Simulation summary

formula  space group  case  method  remark  work function φ [eV]
MnAgZn  P4/nmm  (100) surface, 6.9 Å film  DFT (PBEsol)  doubtful  4.07
tetragonal Ta3WMo2  P4/mmm  (1 1 0)-oriented surface, 6.8 Å thin film  HSE06 hybrid DFT  -  4.81
BaPd2Sb2  -  (100)-oriented slab, ~7 Å thick  r2SCAN meta-GGA  -  3.77
tetragonal Ir3ZnGa2  P4/mmm  (1 1 0)-oriented surface, 4.3 Å thin film  r2SCAN+SOC  -  4.96
MgHfBi  -  (100)-oriented slab, thickness ≈ 11 Å, indexed as {110} in the underlying tetragonal cell, Hg substituted for the outermost Mg  HSE06 hybrid DFT  -  4.15
tetragonal LaPdAuSn2  P4/nmm  (1 0 0)-oriented surface, 4.6 Å thin film  r2SCAN+SOC  -  4.21
tetragonal LaIrPtSi2  P4/nmm  (1 0 0)-oriented surface, 8.4 Å thin film  WC  -  4.18
Zr3Pt2AuAl3  P-62m  (10-10) surface, 11.8 Å film  SOGGA  -  3.71
SnAs  -  (100) film, about 8 Å thick, with Pb for the outermost Sn  DFT-LDA  -  4.44
orthorhombic Ir2S3 (iridium sesquisulfide)  Pbcn  (0 1 0)-oriented surface, 6.0 Å thin film  mBEEF  doubtful  5.57
orthorhombic Ag3CuIn  Pnma  (1 0 0)-oriented surface, 7.0 Å thin film  HSE06 hybrid DFT  -  4.02
hexagonal NbCr2  P6_3/mmc  (10-10)-oriented surface, 8.4 Å thin film  DFT (PBEsol)  -  4.24
monoclinic Bi3AsSe2  C2/c  (0 1 0)-oriented surface, 20.7 Å thin film  DFT (PBEsol)  -  3.94
rhombohedral Sc4Pd2Al  R-3m  (0001)-oriented surface, 7.3 Å thin film  r2SCAN+rVV10  -  2.79
tetragonal ordered Ta0.5Nb0.5W0.5Mo0.5  P4mm  (1 1 0)-oriented surface, 6.8 Å thin film  vdW-DF-C09  -  4.49
hexagonal VCo3  P6_3/mmc  (0001)-oriented surface, 12.0 Å thin film  DFT (PBEsol)  doubtful  5.17
rhombohedral Sc4Cu2ZnAl  R-3m  (11-20)-oriented surface, 11.6 Å thin film  rev-vdW-DF2  -  4.01
Mg3Y2Au4  -  (10-10)-oriented slab, roughly 8 angstroms thick, using the ordered phase's crystallographic axes, outermost gold atoms replaced by copper  r2SCAN meta-GGA  -  3.35
tetragonal ZrMn2B2  I4/mmm  (1 0 0)-oriented surface, 11.8 Å thin film  HSE06 hybrid DFT  -  4.02
rhombohedral Pt3Cu4Al  R3m  (11-20)-oriented surface, 4.1 Å thin film  DFT (PBEsol)  -  4.88
PdPb2  -  (100)-oriented slab, thickness ~14 Å, Sn replacing the outermost Pb atoms  r2SCAN+SOC  -  4.33
cubic NbW3  Fm-3m  (1 1 0)-oriented surface, 4.5 Å thin film  r2SCAN meta-GGA  -  4.46
tetragonal Co8Au  I4/mmm  (0 0 1)-oriented surface, 5.3 Å thin film  HISS  doubtful: the run may have ended in a false, metastable or unconverged electronic or spin state  4.23
tetragonal AuAl  I4/mcm  (1 0 0)-oriented surface, 13.1 Å thin film  MVS  -  4.03
monoclinic PdAu2Zn6  C2/m  (1 0 0)-oriented surface, 12.5 Å thin film  r2SCAN meta-GGA  -  4.27
tetragonal SmB2C2  P4/mbm  (1 0 1)-oriented surface, 7.6 Å thin film  DFT (PBEsol)  -  3.19
hexagonal TaFeB  P-62m  (10-10)-oriented surface, 20.5 Å thin film  DFT (PBEsol)  -  3.92
cubic Cr2Pt6B  Fm-3m  (1 1 1)-oriented surface, 18.4 Å thin film  DFT (PBEsol)  -  5.55
cubic TaMo3  Fm-3m  (1 1 0)-oriented surface, 13.4 Å thin film  HSE06 hybrid DFT  -  4.55
orthorhombic TiCo6Al5  Cmmm  (0 1 0)-oriented surface, 18.1 Å thin film  SOGGA  -  4.92
tetragonal Ti2NiAu  P4mm  (1 1 0)-oriented surface, 8.9 Å thin film  HSE06 hybrid DFT  -  4.39
CrIr2Pd  R-3m  (11-20) surface, 4.0 Å film  r2SCAN meta-GGA  -  4.46